Computed values

Calculations on the reaction Ru(acac)2(CO)2* + H* → Ru(acac)(CO)2* + Hacac* on Ru(0001) precovered with 7.5 H per nm² (1.59 nm² cell, Hacac: acetylacetone (enol), acac: acetylacetonate) with rev-vdW-DF2 (remark: this method missed its lab check on clean surfaces' barriers; only an estimate, as no saddle converged) yield an activation barrier from the separately adsorbed reactants of 1.54 eV.